## amorphous TiO₂ surface bearing 4.1 OH groups per nm², reaction O-[C4H12NSi]* + Hf(NMe2)4 → O-Hf(NMe2)3* + [C4H12NSi]NMe2* (Hf(NMe2)4 = tetrakis(dimethylamido)hafnium) at a full inhibitor layer of bis(dimethylamino)dimethylsilane (bound by SiMe2(NMe2)2 + H* → SiC4H12N* + C2H7N; 2.0 per nm²), less one molecule per cell,, 1.46 nm² cell
optB88-vdW//r²SCAN+rVV10 results
remark: not checked against measurements; one patch of a glass that a learned potential made
reaction energy (from the separated reactants to the adsorbed products): -1.54 eV

## otherwise clean Si(001)-2×1, strained by −1.5% in its plane, reaction SiH2* → SiH* + H* (decomposition of an adsorbed fragment; the group's H moves to a surface Si atom that is two bonds from its site) bridging the two atoms of one dimer (Si and Si), 2.29 nm² cell
r²SCAN+rVV10 results
remark: not checked against measurements; the path was followed in a higher electronic state
reaction energy: 0.09 eV

## bare TiN(100), reaction CHO2* → CHO* + O* at a full inhibitor layer of HCOOH (bound by HCOOH → CHO2* + ½ H2; 5.6 per nm²), 1.78 nm² cell
rev-vdW-DF2//r²SCAN+rVV10 results
remark: r2SCAN+rVV10 missed its lab check on layers' densities and losses; the products may lie far above their lowest places
reaction energy (to the adsorbed products): 2.33 eV

## the reaction Mo(NH2)Br2* + H* → Mo(NH2)Br* + HBr* on Mo/N-terminated β-Mo2N(001)
RPBE//rev-vdW-DF2 results
remark: this method puts whole depositions too far uphill; the program warned about an electronic state
reaction energy (each species adsorbed separately): 1.28 eV

## decomposition of surface-bound H₂O to surface-bound OH and H on Mo(110) with 10.7 coadsorbed F atoms per nm², 1.12 nm² cell
rev-vdW-DF2 results
remark: not checked against measurements; the layer has a lower arrangement that the search missed
reaction energy (each species adsorbed separately): -0.94 eV

## the reaction MoOI2* → MoOI* + I* on Si-terminated hexagonal MoSi2(10-11)
RPBE//rev-vdW-DF2 results
remark: this method puts whole depositions too far uphill; the surface itself rearranges
reaction energy (each species adsorbed separately): 0.08 eV

## the reaction C2H5* → C2H4* + H* on Al-terminated θ-CuAl2(001)
RPBE//rev-vdW-DF2 results
remark: not checked against measurements
reaction energy (each species adsorbed separately): 0.35 eV

## step Ir(CH₂CHCHCH₂)* + O* ⟶ CH₂CHCHCH₂O* + Ir* on the Ir(211) slab
r²SCAN+rVV10//rev-vdW-DF2 results
remark: this method puts whole depositions too far uphill
reaction energy (each species adsorbed separately): 0.84 eV

## reaction cyclo[CH(SiI3)CHCHCHCH]* → cyclo[CH(SiI2)CHCHCHCH]* + I* on Si-terminated TiSi(210) (axes b < c < a)
rev-vdW-DF2 results
remark: not checked against measurements
reaction energy (each species adsorbed separately): -1.33 eV

## silicon (amorphous, hydrogenated, 10 at.% H, cell formula H₁₂Si₁₀₈), reaction Si-Si + H2 → Si-H + H-Si of one molecule with one Si-Si bond, mean over 3 typical bonds
PBE0-D3(BJ) on r²SCAN+rVV10 geometries results
remark: the same calculation in r2SCAN+rVV10 missed its lab check on reaction energies; a learned potential made the glass; some cells of the glass have a lower form
reaction energy (from the free gas and the empty glass, negative if favourable): 0.76 eV

## amorphous Al₂O₃ surface bearing 7.2 OH groups per nm², reaction CHO2* + H* → H2 + CO2* at a full inhibitor layer of HCOOH (bound by HCOOH + OH* → CHO2* + H2O; 4.5 per nm²), 1.11 nm² cell
r²SCAN+rVV10 results
remark: this method missed its lab check on layers' densities and losses; a product that is written as adsorbed lies loose; one patch of a glass that a learned potential made; other bonds change too; the initial surface has a lower form; the slab has a lower form
reaction energy (to the separated products): 1.01 eV

## PH* → H* + P* on Al-terminated RuAl(100)
rev-vdW-DF2 results
remark: not checked against measurements
reaction energy (each species adsorbed separately): -0.69 eV

## amorphous WO₃ with 4.1 OH/nm² (model of the native oxide on W), reaction O-H* + Mo(NtBu)2(NMe2)2 → O-Mo(NtBu)2(NMe2)* + HNMe2 (Mo(NtBu)2(NMe2)2 = bis(tert-butylimido)bis(dimethylamido)molybdenum), 1.46 nm² cell
HSE06-D3(BJ)//r²SCAN+rVV10 results
remark: not checked against measurements; a structure isn't fully relaxed; one patch of a glass that a learned potential made; other bonds change too; the product isn't quite the equation's
reaction energy (from the separated reactants to the adsorbed products): -3.24 eV

## elementary step SiH₃Br* + * → SiH₂Br* + H* on Mo₅Si₃(110) with Si termination
optB88-vdW//rev-vdW-DF2 results
remark: not checked against measurements
reaction energy (each species adsorbed separately): -0.80 eV

## cyclo[CH₂CH₂CH₂CH₂CH₂](ads) → cyclo[CH₂CH₂CH₂CH₂CH](ads) + H(ads) on the Ni-terminated (100) surface of δ-Ni₂Si, indexed with b < a < c
rev-vdW-DF2 results
remark: not checked against measurements
reaction energy (each species adsorbed separately): 0.24 eV

## W(110) with 3.5×10¹⁴ F/cm² on its terrace, etch step *WF2 + *F → WF3(g) (the W is an adatom, and takes F from the terrace), 1.13 nm² cell
r²SCAN+rVV10 results
remark: not checked against measurements
reaction energy (to the adsorbed products, before desorption): 1.02 eV
reaction energy (to the adsorbed product in its lowest form found): 0.14 eV

## the reaction AlClI2* → AlClI* + I* on Al-terminated Al3Ta(110)
optB88-vdW//rev-vdW-DF2 results
remark: this method puts whole depositions too far uphill
reaction energy (each species adsorbed separately): 0.32 eV

## H/Si(001)-(2×1), H-covered everywhere but the reaction site, reaction CH3* + H* → CH4(g) (recombinative desorption) at neighbouring atoms of two dimers in one row (Ge-CH3 and Ge-H), 2.36 nm² cell
HSE06-D3(BJ)//r²SCAN+rVV10 results
remark: not checked against measurements; a state with two lone dangling bonds may have a lower, spin-polarized form
reaction energy (to the separated products): 1.37 eV
reaction energy (to the adsorbed products, before desorption): 1.19 eV
desorption energy of the gaseous product: 0.18 eV

## H-passivated Ge(111), reaction SnH4(g) + H* → SnH3* + H2(g) (exchange with a surface group; the two bonds swap partners) at a surface Ge atom, 1.25 nm² cell
r²SCAN+rVV10 results
remark: not checked against measurements; other bonds change too; the product isn't quite the equation's
reaction energy (from the separated reactants to the separated products): 0.32 eV
reaction energy (from the separated reactants to the adsorbed products, before desorption): 0.30 eV
desorption energy of the gaseous product: 0.02 eV

## organosilicate glass (SiCOH) in porous form (methyl:Si = 2:3, cell formula Si₂₇C₁₈O₄₅H₅₄), reaction Si-CH3 + H2O → Si-OH + CH4 of one molecule with one Si-CH3 bond, lowest found in a search over such bonds
r²SCAN+rVV10 results
remark: this method missed its lab check on reaction energies; the glass is a bond-switching model
reaction energy (from the free gas and the empty glass, with the by-product removed to the gas, negative if favourable): -1.29 eV

## the reaction SiBr* → Br* + Si* on Si-terminated C54-TiSi2(111)
rev-vdW-DF2 results
remark: not checked against measurements; the surface itself rearranges
reaction energy (each species adsorbed separately): -0.06 eV

## the reaction C2H6* → C2H5* + H* on N-terminated ε-TaN(10-11)
optB88-vdW//rev-vdW-DF2 results
remark: not checked against measurements
reaction energy (each species adsorbed separately): -0.93 eV

## β-Si₃N₄(0001) with 6.0 × 10¹⁴ cm⁻² OH and 6.0 × 10¹⁴ cm⁻² NH, reaction O-H* + MoCp2H2 → O-MoH2(C5H5)* + CpH (MoCp2H2 = bis(cyclopentadienyl)dihydridomolybdenum), 1.50 nm² cell
optB88-vdW//r²SCAN+rVV10 results
remark: not checked against measurements; the slab has a lower form
reaction energy (from the separated reactants to the adsorbed products): -0.22 eV
reaction energy (from the separated reactants to the separated products): 0.85 eV
desorption energy of the gaseous product: 1.07 eV

## elementary step SiHI₂* + * → SiHI* + I* on NiSi₂(111) with Si termination
r²SCAN+rVV10//rev-vdW-DF2 results
remark: not checked against measurements
reaction energy (each species adsorbed separately): -0.13 eV

## the reaction AlCl* → Al* + Cl* on Al/Co-terminated CoAl(110)
r²SCAN+rVV10//rev-vdW-DF2 results
remark: this method puts whole depositions too far uphill; the slab's lower magnetic state isn't used
reaction energy (each species adsorbed separately): 0.50 eV

## CH₂CHC* → CHCHC* + H* on the Sc/Si-terminated ScSi(010) surface (lattice constants c < a < b)
optB88-vdW//rev-vdW-DF2 results
remark: not checked against measurements
reaction energy (each species adsorbed separately): -0.26 eV

## pristine MgO(100), etch step COF2(g) → COF (on 1 Mg and 1 O) + F (on 2 Mg) (COF2 breaking its C-F bond), 1.41 nm² cell
r²SCAN+rVV10 results
remark: not checked against measurements; the product is barely a minimum
reaction energy (from the separated reactants to the product): -0.79 eV

## reaction Ir(cyclo[CCHCHCHCH])(C2H4)2* → Ir(C2H4)2* + cyclo[CCHCHCHCH]* on Si-terminated IrSi(011) (axes b < a < c)
r²SCAN+rVV10//rev-vdW-DF2 results
remark: this method puts whole depositions too far uphill
reaction energy (each species adsorbed separately): -0.34 eV

## Mo native oxide, modeled as a-MoO₃ with 4.1 OH/nm², reaction [C2H5O]* + MoCl5 → Cl* + [C2H5O]MoCl4 at a full inhibitor layer of ethanol (bound by EtOH + OH* → C2H5O* + H2O; 3.4 per nm²), 1.46 nm² cell
HSE06-D3(BJ)//r²SCAN+rVV10 results
remark: not checked against measurements; one patch of a glass that a learned potential made
reaction energy (from the separated reactants to the separated products): -0.18 eV

## CH₃CH(CH₃)NCCH₂* → CH₃CH(CH₃)N* + CH₂C* on Al/Ni-terminated NiAl(110)
optB88-vdW//rev-vdW-DF2 results
remark: not checked against measurements
reaction energy (each species adsorbed separately): -0.22 eV

## reaction Ru(chd)(CO)3* → Ru(CO)3* + chd* on Ru(0001), chd: 1,3-cyclohexadiene
RPBE//rev-vdW-DF2 results
remark: this method puts whole depositions too far uphill
reaction energy (each species adsorbed separately): -0.31 eV

## SiH(CH₃)₂* → SiHCH₃* + CH₃* on Ni(111)
RPBE//rev-vdW-DF2 results
remark: not checked against measurements
reaction energy (each species adsorbed separately): 0.24 eV